First-principles data

When rhombohedral Ba1 Ir2 Ni1 (R3m) is calculated with DFT-r2SCAN, the K<sub>0</sub> is 102 GPa.
When triclinic C<sub>16</sub>H<sub>12</sub>FNO<sub>3</sub> (P-1) is calculated with r2SCAN+rVV10, the electron DOS mass m<sub>de</sub> is 6.5 mₑ, the effective density of states at the conduction band edge at 300 K is 4.2e+20 per cm³, the energy separation to the next conduction band is 0.12 eV, the hole mass is 17 mₑ, the effective hole mass for density of states calculations is 9.5 mₑ and the effective density of states in the valence band at 300 K is 7.3e+20 per cm³.
When monoclinic Bi6 Mg1 O15 P2 (C2) is calculated with DFT-r2SCAN, the hole mass along the b-axis is 10 mₑ, the hole band mass in a direction inclined at 6° to [100] is 14 mₑ and the m<sub>h</sub> at 6° to the (001) plane normal is 42 mₑ.
We ran DFT-r2SCAN on tetragonal Ge3 La2 Mg1 Rh4 (P-4m2) and found that its Im ε<sub>inter</sub> at ħω = 3 eV is 13 and its Im ε<sub>inter</sub> at ħω = 5 eV is 7.2.